Simulation summary

formula; case; theory; remark; ⁶⁷Zn C_Q [MHz]; asymmetry parameter η of the electric field gradient tensor
amorphous In-Zn-O with In:Zn = 1:3; "Zn atom (with a share of the trapped electrons; neighbours O at 1.98, 2.05 and 2.10 Å; nearest metal Zn at 2.45 Å; 4.29 Å from the defect) at interstitial H (charge -1; as a hydroxyl; nearest metals Zn at 2.4 Å, Zn at 2.4 Å, Zn at 2.7 Å, Zn at 2.8 Å and Zn at 2.9 Å)"; DFT (r2SCAN); "such values missed their lab check; a learned potential made the glass; it may ionize in a larger cell; metals trap two of the electrons, and in HSE06 such forms are almost never as stable as charge +1; includes a lasting rearrangement of the glass"; 43.1; 0.15